Calculated properties

Calculations on tetragonal Au2In2Sn3 in I4/mmm (ε_[010] = +0.5%, uniaxial) with DFT (PBEsol) yield a density of states within about 0.2 eV of the Fermi level of 0.410 states/eV per atom.